First-principles data

ordered Hf0.5Ti0.5S2 (100) (space group #4), 17.4 Å thick film / SCAN+rVV10 / ionization energy 6.32 eV
ordered Cd0.4Zn0.6S0.2Te0.8 (11-20) (space group #160), 6.5 Å thick film / HSE06 hybrid DFT / ionization energy 5.91 eV